A Zn atom (bonded to 4 O; 2.85 Å from the defect) at an O vacancy (charge 0; the missing O was bonded to 2 In and 1 Zn; nearest metals Zn at 1.7 Å, In at 1.9 Å, In at 2.4 Å, Zn at 2.9 Å and Zn at 3.1 Å) in a-InGaZnO4 (cooling rate 270 K/ps) was studied in r²SCAN (remark: not checked against measurements; a learned potential made the glass; with the core hole its sign may differ), where its Zn 1s binding energy shift in the initial-state approximation, relative to the Zn mean in the pristine film equals 0.28 eV and its change in the atom's initial-state Zn 1s binding energy on introducing the defect equals 0.19 eV.